Calculated properties

| Crystal | Symmetry | System | Theory | Remark | Result | experiment |
|---|---|---|---|---|---|---|
| Hf2TiSe4Te2 | - | neutral Hf vacancy (next to 3 Se and 3 Te) in a sheet, 27-atom cell | optB88-vdW | - | near-Fermi-level density of states (DOS, window half-width ≈ 0.4 eV) 0.231 states/eV per atom | - |
| Fe2TiZr(110) surface | P4/mmm, No. 123 | 6.4 Å thick | r²SCAN | doubtful | surface energy σ 1.9 J m⁻² | - |
| Ca3CrN3(001) surface | Cmcm, No. 63 | 12.5 Å thick | r²SCAN | doubtful | net magnetic moment μ 0.1 μB per atom | - |
| ZrNi4In | F-43m | Au substituting for Ni, 1 in 16 | HSE06 | doubtful: it includes the strain energy of another functional's geometry | substitution energy 0.4 eV | - |
| LaTlI | - | Sc substituting for La in a sheet, 1 in 8 | r²SCAN | - | length of lattice vector a 4.700 angstrom; vertical distance between the top and bottom atoms 8.375 angstrom; areal strain based on area per atom -1.591 % | - |
| BrF2GeNa | P21/m, No. 11 | - | r²SCAN | - | average electron effective mass 0.85 mₑ | - |
| tetragonal zircon bismuth vanadate | I41/amd, No. 141 | Re replacing vanadium (Re_{V}), 1 of 6 replaced | r²SCAN | doubtful | substitution energy 4.9 eV | - |
| Be2SnSiSb4 | I-4 | - | MS1 | - | E_f 0.0 eV/atom | - |
| GaInSb2(110) surface | Pmc21, No. 26 | 7.7 Å thick | r²SCAN | - | EA 3.9 eV | - |
| CoNiTe4(010) surface | C2/m, No. 12 | 5.7 Å thick | r²SCAN | - | vacuum work function 4.8 eV | - |
| AuBaGe | P213, No. 198 | - | rev-vdW-DF2 | - | near-Fermi-level density of states (DOS, window half-width ≈ 0.4 eV) 0.492 states/eV per atom | - |
| S6Sn2Ti | P-31m, No. 162 | atomically thin sheet, 2 layers thick | v2-sregTM | - | EA 6.2 eV | - |
| B1 lead telluride | - | - | r²SCAN | - | length of lattice vector a 6.535 angstrom | a = 6.46 Å (single crystal, 300 K) |
| As2C6PSe3Zr12 | P-62m, No. 189 | - | r²SCAN | - | E_f -1.3 eV/atom | - |
| Al3GaInN5 | Cm, No. 8 | neutral missing N atom (v_{N}) (next to 2 Al and 2 Ga), 30-site supercell | r2SCAN+rVV10 | - | calculated E_LUMO − E_HOMO 0.000 eV | - |
| As2Rb2SSe3 | P1, No. 1 | neutral native S interstitial (S_{i}), 32 atoms per supercell, pure elements as reference | r2SCAN+rVV10 | - | formation energy 0.3 eV | - |
| AuSc | - | (110)-oriented film, ≈14-Å-thick layer | HSE06 | - | calculated electronic band gap 0.0 eV | - |
| Zr3IrRh2Zn3 | P-62m | (10-10) surface, 18.8 Å film | r²SCAN | - | vacuum work function 3.9 eV | - |
| PdPt2Ta3 | P4/mmm, No. 123 | - | optB86b-vdW | - | near-Fermi-level density of states (DOS, window half-width ≈ 0.4 eV) 0.633 states/eV per atom | - |
| Rb2KOCl | Cmcm | (100) surface, 8.2 Å film | HSE06 | - | surface energy σ 0.3 J m⁻² | - |
| InNb6Ta | Pm-3, No. 200 | Ge replacing In (Ge_{In}), 1 of 4 replaced | r²SCAN | - | length of lattice vector a 5.271 angstrom; ⟨d⟩ from the doped site to its 12 NNs 2.907 angstrom; ΔV/V (per-atom volumes) -1.036 % | - |
| Hg3S2Te(010) surface | Cc, No. 9 | 6.5 Å thick | MS-PBEl | - | EA 4.2 eV | - |
| Hf2SSe5Sn | Cm, No. 8 | Bi replacing Se (Bi_{Se}) (site 3 of 3), 1 of 30 replaced | r2SCAN+D3(BJ) | - | ⟨d⟩ from the doped site to its 3 NNs 2.783 angstrom; ΔV/V (per-atom volumes) 3.016 % | - |
| W2MoVO8 | Cmmm | (010) surface, 3.4 Å film | PBEsol | - | vacuum work function 4.9 eV | - |
| cobalt distannide | I4/mcm, No. 140 | Ta replacing Sn (Ta_{Sn}), 1 of 16 replaced | PBEsol | - | substitution energy 0.5 eV | - |
| L12 Ni3V | - | - | PBEsol+DMFT | - | maximum PM-phase persistent d-shell moment 0.996 Bohr magnetons; maximum instantaneous local moment of a d shell 2.085 Bohr magnetons; quasiparticle mass enhancement 1/Z 1.733 | - |
| Co3Ge2Zn2 | R-3m, No. 166 | - | r2SCAN+rVV10 | - | near-Fermi-level density of states (DOS, window half-width ≈ 0.4 eV) 0.635 states/eV per atom | - |
| NSbZn | Cm, No. 8 | - | rVV10 | doubtful: the average over energy may be far from the value at the Fermi level itself, and can even change the other way | near-Fermi-level density of states (DOS, window half-width ≈ 0.4 eV) 0.196 states/eV per atom | - |
| AuCsSe2Te(001) surface | C2/c, No. 15 | 14.5 Å thick | HSE06 | - | calculated smallest valence-to-conduction band gap at the same k-point 2.248 eV | - |
| AlB2-type ScB2 | P6/mmm | C substituting for B, 1 in 16 | LDA | - | near-Fermi-level density of states (DOS, window half-width ≈ 0.4 eV) 0.300 states/eV per atom | - |
| In5Nb2(100) surface | P4/mbm, No. 127 | 15.0 Å thick | PBEsol | - | vacuum work function 4.2 eV | - |
| AlIn4Ti5(110) surface | P4/mmm, No. 123 | 8.3 Å thick | HSE06 | - | vacuum work function 4.2 eV | - |